First-principles data

Crystal	Space group	Theory	Result
hexagonal Ti7B10C2	P-6m2	r²SCAN	density 4.60 g/cm³; energy above competing phases 7 meV/atom; cohesive energy 6.87 eV/atom; states at Fermi level 0.12 per eV per atom
Cs2TlMnCl6	Fm-3m	r²SCAN+rVV10	density 4.14 g/cm³; energy above competing phases 11 meV/atom; cohesive energy 3.34 eV/atom; states at Fermi level 0.13 per eV per atom
NbSbSe4	C2/c	r²SCAN+rVV10	density 5.72 g/cm³; energy above competing phases 44 meV/atom; cohesive energy 3.99 eV/atom
orthorhombic MnNi4Al6	Immm	GGA-PBEsol	shear modulus 86 GPa; Young's modulus 217 GPa